Calculated properties

| crystal | space group | method | mean interband ε2 from 800 to 2500 nm |
|---|---|---|---|
| BaAg₂BS₄ | I4̄2m | DFT (r2SCAN) | 8.0 |